Computed values

Task: estimate the r2SCAN+rVV10 result for vacancy-ordered double perovskite potassium hexachloropalladate(IV) [Fm-3m].
Answer: density 2.96 g cm⁻³, energy relative to the most stable decomposition products -117 meV/atom and cohesive energy 3.04 eV/atom